aluminum thiophosphate (AlPS4) [I222] by r2SCAN+D3(BJ) => formation energy -0.8 eV per atom
Cd5S4Te [I4/m] by LDA => formation energy -0.5 eV per atom
chalcopyrite magnesium germanium arsenide by PBEsol => elastic constant C13 47.73 GPa, elastic constant C33 67.51 GPa, elastic constant C44 36.30 GPa, Poisson's ratio (Hill average) 0.310, longitudinal speed of sound in a polycrystal 4.663 km/s, transverse speed of sound in a polycrystal 2.446 km/s
VTiSi2 [Cmmm], +3% uniaxial strain along [001] by r2SCAN (remark: doubtful) => energy relative to the unstrained cell 6.927 meV/atom
Cd2TeS [P-4m2] by PBE => computed smallest direct gap 0.451 eV
Ba2OI2 [Cmmm] by r2SCAN+D3(BJ) (remark: doubtful: it includes the strain energy of another functional's geometry) => formation energy -2.4 eV per atom
lead(II) oxide (PbO), atomically thin sheet, uniaxial ε = +2% along the shortest lattice translation by PBEsol => computed smallest direct gap 2.653 eV
Si2GeO6 [C222], -2% biaxial strain in the (001) plane by r2SCAN => longest distance from Ge to its first shell of neighbours 1.723 Å, strain normal to the (001) plane 2.422 %